Computed values

According to GFN1-xTB (tight binding), Ga3P2As (I-4m2) (on the lattice of In3P2As) has a bulk modulus of 28 GPa.
At the DFT (PBE) level, Li2PbMgP2O8 (P-3) shows a bulk modulus of 90 GPa.
According to PET-OMAD-S (machine-learned potential), HfNb3Si4 (Pmmm) has a bulk modulus of 156 GPa.
According to SevenNet-0 (machine-learned potential), Ru2Co3Al5 (P-6m2) has a bulk modulus of 112 GPa.